Calculated properties

gas-phase insertion Pt(MeCp)(CH3)3 + SiHCl → Pt(SiHClCH3)(MeCp)(CH3)2
functional: ωB97X-D3(BJ)
Pt–C distance in the product (broken bond): 3.45 Å
Pt-C Mayer BO (cleaved bond, product): 0.00
newly formed Pt–Si bond distance in the product: 2.27 Å
Mayer bond order between the newly bonded Pt and Si atoms in the product: 0.91
newly formed Si–C bond distance in the product: 1.86 Å
Mayer bond order between the newly bonded Si and C atoms in the product: 1.13

reactant complex of the gas-phase protolysis Pt(CH3)(cod)Cl + HCl → Pt(cod)Cl2 + CH4, singlet; cod: 1,5-cyclooctadiene
functional: ωB97X-D3(BJ)
scissile Pt–C bond distance: 2.04 Å
Pt-C MBO (bond broken on reaction): 0.94
scissile H–Cl bond distance: 1.30 Å
H-Cl MBO (bond broken on reaction): 0.89
Pt–Cl distance (bond formed in the reaction): 3.69 Å
MBO of the Pt–Cl bond that forms in the reaction: 0.07

transition state of the gas-phase insertion Pt(MeCp)(CH3)3 + GeH2 → Pt(GeH2CH3)(MeCp)(CH3)2, along the singlet reaction coordinate
functional: ωB97X-D3(BJ)
breaking Pt–C bond length: 2.37 Å
Mayer bond order of the breaking Pt–C bond: 0.37
length of the forming Pt–Ge bond: 2.36 Å
Mayer bond index for the forming Pt-Ge bond: 0.77
length of the forming Ge–C bond: 2.19 Å
Mayer bond index for the forming Ge-C bond: 0.66

transition state of the gas-phase protolysis Pt(MeCp)(CH3)3 + CH3SH → Pt(CH3S)(MeCp)(CH3)2 + CH4, along the singlet reaction coordinate
functional: ωB97X-D3(BJ)
breaking Pt–C bond length: 2.25 Å
Mayer bond order of the breaking Pt–C bond: 0.55
breaking H–S bond length: 1.64 Å
Mayer bond order of the breaking H–S bond: 0.47
length of the forming Pt–S bond: 2.47 Å
Mayer bond index for the forming Pt-S bond: 0.54